Computed values

Crystal & Symmetry & Theory & Result \\
\hline
Cl6 Li1 Rb1 Sb1 & P312 & r²SCAN+rVV10 & Sb-site μ_spin magnitude (incl. SOC) 0.19 μ_B \\
Ge1 Ir1 Sr4 & C2/c & r2SCAN meta-GGA & 5d orbital population per Ir atom (occupied states) 8.8; mean energy of the filled iridium 5d states measured from the Fermi level -1.84 eV; 4s orbital population per Ge atom (occupied states) 1.8; mean energy of the filled germanium 4s states measured from the Fermi level -7.64 eV; 4p orbital population per Ge atom (occupied states) 4.2; mean energy of the filled germanium 4p states measured from the Fermi level -1.28 eV \\
Hg2 I4 Rb2 Sn1 & I4/mmm & r²SCAN+rVV10 & Hg–Sn nearest-neighbor distance 2.92 Å; Sn–I nearest-neighbor distance 3.10 Å; Rb–I nearest-neighbor distance 3.84 Å \\
C13H10CrO5S & P-1 & r²SCAN+rVV10 & H–C nearest-neighbor distance 1.08 Å; C–O nearest-neighbor distance 1.15 Å; minimum C–C interatomic distance 1.38 Å; C–S nearest-neighbor distance 1.76 Å; Cr–C nearest-neighbor distance 1.82 Å \\
C2H3O3PPb & R-3 & r²SCAN+rVV10 & valence-band separation E_v1 − E_v2 0.01 eV \\
Cr2 Ni1 Pt9 & P4/mmm & r2SCAN meta-GGA & average volume of chromium atoms by Bader partitioning 9.4 Å^3; average volume of nickel atoms by Bader partitioning 10.0 Å^3; average volume of platinum atoms by Bader partitioning 16.4 Å^3 \\
Cu2Ti3Nb(PO4)6 & R3 & r²SCAN+U & E_above_hull 57 meV per atom; density ρ 3.42 g/cm3 \\
As2 P1 & C2/m & r²SCAN+rVV10 & average volume of arsenic atoms by Bader partitioning 26.4 Å^3; average volume of phosphorus atoms by Bader partitioning 22.6 Å^3 \\
O2 Rb1 Sb1 & C2/c & r2SCAN meta-GGA & 2p orbital population per O atom (occupied states) 5.1; O 2p-band center vs. VBM (occupied states) -2.74 eV \\
C2 U1 V1 & Pnma & r2SCAN meta-GGA & ratio of absorption cross-section to particle volume for a small sphere suspended in water at wavelengths of 400 to 700 nm 11 μm²/μm³; ratio of absorption cross-section to particle volume for a small sphere suspended in water at wavelengths of 700 to 1350 nm 5.1 μm²/μm³ \\
Sn1 Ta1 V2 & P4/mmm & r2SCAN meta-GGA & mean atomic volume 16.4 Å³ per atom \\
Ca1 Pt5 Si3 & Cmcm & r2SCAN meta-GGA & resistivity–mean free path product along the worst axis 33.2 ×10⁻¹⁶ Ω m² \\
Ba6 N1 S1 Sn2 & Fm-3m & r²SCAN+rVV10 & Ba–N nearest-neighbor distance 2.70 Å; Ba–S nearest-neighbor distance 3.03 Å; Ba–Sn nearest-neighbor distance 4.06 Å \\
Sn4Sb2TeSe & Fmm2 & r²SCAN+rVV10 & average volume of tin atoms by Bader partitioning 25.3 Å^3; average volume of antimony atoms by Bader partitioning 32.5 Å^3; average volume of tellurium atoms by Bader partitioning 34.8 Å^3; average volume of selenium atoms by Bader partitioning 30.2 Å^3 \\
Au8 In1 Mn2 & C2/m & r2SCAN meta-GGA & net spin moment 0.00 μB/atom \\
O24 P6 Ti1 V5 & P1 & r²SCAN+U & average volume of titanium atoms by Bader partitioning 6.8 Å^3; average volume of vanadium atoms by Bader partitioning 8.9 Å^3; average volume of phosphorus atoms by Bader partitioning 2.8 Å^3; average volume of oxygen atoms by Bader partitioning 15.0 Å^3 \\
Br4 Ca1 H4 Sr3 & P4mm & r²SCAN+rVV10 & EFG V_zz (Ca) 1.13 ×10²¹ V/m²; asymmetry parameter η of the Ca EFG tensor 0.00; absolute value of the nuclear quadrupole coupling constant of calcium 1.11 MHz; Ca NQR frequency ν_NQR (highest line) 0.238 MHz \\
Ba1 Ce1 Cu1 Te3 & Cmcm & r²SCAN+rVV10 & E_above_hull 0.0 meV per atom; cohesive energy (E_coh) 4.52 eV/atom; density ρ 6.14 g/cm3; formation energy with SOC -1.472 eV/atom \\
C9H27Si3Sn & R32 & r²SCAN+rVV10 & density ρ 1.23 g/cm3 \\
Mn2Co2NiRhGa2 & P-4m2 & r2SCAN meta-GGA & Mn magnetic moment 3.39 μ_B; Ni magnetic moment 0.52 μ_B; Rh magnetic moment 0.16 μ_B; Ga magnetic moment -0.07 μ_B \\
CaCuAl4 & Cmcm & r2SCAN meta-GGA & R at λ = 450 nm 67 %; R at λ = 550 nm 65 %; R at λ = 633 nm 63 %; R at λ = 650 nm 63 % \\
MnGeON & P4/nmm & r²SCAN+rVV10 & L* value 63; redness (a*) -4; b* -2; chroma (C*_ab) 5 \\
SrMn5Cl12 & C2/m & r²SCAN+U+rVV10 & effective mass of electrons 2.10 m_0 \\
In1 Ir3 Sc2 & P-3m1 & r2SCAN meta-GGA & R at λ = 450 nm 38 %; R at λ = 550 nm 51 %; R at λ = 633 nm 57 %; R at λ = 650 nm 58 % \\